Q: What does GGA-PBEsol give for a neutral P vacancy defect in triclinic Y6GeP2Se3 (space group P-1, #2) (36-atom cell) (remark: doubtful: it relaxed to a cell whose proportions differ from the given one's by over 8%)?
A: The density of states within about 0.4 eV of the Fermi level is 0.317 states/eV per atom.

Task: estimate the optB88-vdW result for BaFeN3 (space group P-1).
Answer: density of states within about 0.4 eV of the Fermi level 0.338 states/eV per atom, spin polarisation near the Fermi level -27.49 % and largest spin moment on one atom 0.238 μB